Simulation summary

Formula & Space group & Method & Reflectance at 450 nm [%] & Reflectance at 550 nm [%] & Reflectance at 633 nm [%] & Reflectance at 650 nm [%] \\
\hline
ErFe4Al9Si6 & P4_2/nmc & r2SCAN & 53 & 55 & 55 & 54 \\